First-principles data

When the gas-phase ligand exchange Rh(EtCp)(CO)2 + AlCl3 → RhCl(CO)2 + Al(EtCp)Cl2 is calculated with ωB97X-D3(BJ), the length of the newly formed Rh–Cl bond in the first product is 2.24 angstrom, the MBO(Rh–Cl) for the new bond in the first product is 0.84, the Hirshfeld charge of Rh in the first product is 0.27 e, the Al-C distance (new bond, second product) is 2.18 angstrom, the Mayer bond order between the newly bonded Al and C atoms in the second product is 2.16 and the Hirshfeld partial charge q(Al) in the second product is 0.45 e.